{"compound": "Ge(110):H (1 H per top Ge)", "system": "etch step (*Ge)(*GeH)GeF2 + HF(g) + HF(g) → (*Ge)GeF3 + *GeH2 + HF(g) (HF breaking the Ge-Ge chain bond, with a second HF as the proton's relay; once the site has reacted with 1 HF), 1.36 nm² cell", "method": "rev-vdW-DF2//r2SCAN+rVV10", "remark": "not checked against measurements; a better way to the gas may need less", "E_des of the gaseous product [eV]": 0.41}
{"compound": "monoclinic ZrO2", "space_group": "P21/c", "system": "Nb on Zr's site next to Y on Zr's site, charge -1, spin 1/2, about C1 symmetry, nucleus: O with 1 Nb at 2.01 Å, 1 Zr at 2.02 Å and 1 Y at 2.19 Å, 2.01 Å from the atom with the most spin", "method": "r2SCAN on HSE06 geometries", "¹⁷O quadrupole coupling constant [MHz]": 1.71, "Voronoi spin population of the atom [electrons]": 0.009}
{"compound": "hydroxylated α-cristobalite SiO2(101) (4.9 OH/nm², single silanols)", "system": "etch step (*O)SiF3 + HCOOH(g) → *OH + SiF3(OCHO)(g) (HCOOH breaking the last Si-O back bond; once the site has reacted with 2 HF), 1.63 nm² cell", "method": "HSE06-D3(BJ)//r2SCAN+rVV10 with a CCSD(T) cluster correction", "remark": "r2SCAN+rVV10 missed its lab check on barriers; a higher saddle may lie on the way; the saddle covers only a later part of the step; the saddle may be that of another motion", "E_act (adsorbed reactants → TS) [eV]": 1.16, "energy of the transition state with respect to the infinitely separated reactants [eV]": 0.44, "maximum energy increase from any state to any later state along the reaction path, counting desorption [eV]": 1.30}
{"compound": "saturated AlN(10-10) with one Al–NH2 bond per topmost Al and one N–H bond per topmost N", "system": "band of the N-C stretch of CH3 bonded to N (mixed with the C-C stretch of CH3 bonded to C; the 3rd highest in wavenumber of 3 such; 2 modes per cell) at the reacting site after the step N-H* + Hf(NEtMe)4 → N-Hf(NEtMe)3* + HNEtMe, 0.9 nm² cell", "method": "DFT (PBEsol)", "remark": "not checked against measurements; the product may have lower forms; rough, from few k-points", "IIR per cell (in-plane, x + y) [km/mol]": 240}
{"compound": "an N vacancy near the interface of Si3N4 on the polar faces of Al0.25Ga0.75N", "system": "1.8 Å into the amorphous Si3N4 from interface 2, the N face, (000-1), of Al0.25Ga0.75N against Si3N4, total charge +2, reaction: H in the N vacancy → the vacancy + H on a nearby anion", "method": "r2SCAN meta-GGA", "remark": "one path at one site in one model; only H's modes are counted; not checked against measurements", "ZPE correction to the forward barrier (H) [eV]": -0.073, "zero-point energy correction to the forward activation energy, with deuterium [eV]": -0.052, "zero-point shift of the backward barrier, protium [eV]": -0.153, "zero-point contribution to the barrier of the back reaction with deuterium [eV]": -0.108, "reaction-energy shift from zero-point motion for ¹H [eV]": 0.080, "reaction ZPE change, products minus reactants, with D [eV]": 0.056}
{"compound": "silicon", "system": "Zn(Si)–Cr(i) complex, in its lowest form at each charge", "method": "r2SCAN meta-GGA", "(+1/0) donor level above the valence band [eV]": 0.30, "pressure coefficient of the (+1/0) charge transition level with respect to the valence band edge [meV/GPa]": 0, "rate of change with pressure of EC − ET for the (+1/0) level [meV/GPa]": -18}
{"compound": "monoclinic hafnium oxide", "system": "In(Hf)–H(i) complex, net spin 0 μB at charge 0 and 1 μB at charge -1", "method": "HSE06 hybrid DFT", "remark": "one charge is never the lowest (negative U); from an extrapolated curve; such barriers missed their lab check, and real ones can be far lower", "classical electron capture barrier at charge 0 from the configuration coordinate diagram [eV]": 0.18, "non-radiative electron-capture barrier by Marcus theory, starting from charge state 0 [eV]": 0.19}
{"compound": "oxidative addition reaction W(CO)5 + H2S → WH(SH)(CO)5 in the gas phase", "method": "ωB97X-D3(BJ)", "remark": "the path may end in a higher isomer of the product", "q_Hirshfeld(W) in the product [e]": 0.06}
{"compound": "beta-Ga2O3", "space_group": "C2/m", "system": "Zr on Ga's site next to a vacancy of Ga, in its lowest form at each charge", "method": "HSE06 hybrid DFT", "remark": "the supercell may bias an open shell's anisotropy; not checked against measurements", "algebraically smallest eigenvalue of Pij, the elastic dipole tensor, in the 0 charge state (positive if the crystal expands) [eV]": 1.3, "intermediate principal elastic dipole component, charge 0 (sign convention: positive = expansive) [eV]": 3.6, "P1 in the 0 charge state (elastic dipole principal values ordered P1 ≥ P2 ≥ P3, positive for dilatation of the crystal) [eV]": 11.6}
{"compound": "otherwise H-covered cubic SiC(001)-2×1 (3C polytype)", "system": "reaction CH3* + H* → CH2* + H2(g) (elimination from an adsorbed fragment; the group's H leaves with the other site's H) at the two atoms of one dimer (Si-CH3 and Si-H), 1.52 nm² cell", "method": "ωB97M-V//r2SCAN+rVV10", "remark": "not checked against measurements", "ΔE_rxn (adsorbed products, before desorption) [eV]": 3.73}
{"compound": "β-Si3N4(10-10) terminated with 4.5 NH2 and 4.5 NH groups per nm²", "system": "reaction N-H* + WF6 → N-WF5* + HF (first ligand exchange), 1.32 nm² cell", "method": "r2SCAN+rVV10", "remark": "other bonds change too", "saddle-point distance R(W···N) of the bond formed in the reaction [Å]": 1.87, "saddle-point distance R(N···H) of the bond broken in the reaction [Å]": 1.23, "saddle-point distance R(W···F) of the bond broken in the reaction [Å]": 2.38, "imaginary wavenumber of the transition state (lower limit) [cm^-1]": 736}
{"compound": "bare Re(0001)", "system": "ordered monolayer of the amine C12H27N (R-NH2 → RNH2*, R = dodecyl)", "method": "optB88-vdW on rev-vdW-DF2 geometries", "remark": "this kind of calculation missed its lab check", "most stable coverage by energy per molecule (among 3.81, 4.36 and 5.08) [molecules/nm²]": 3.81}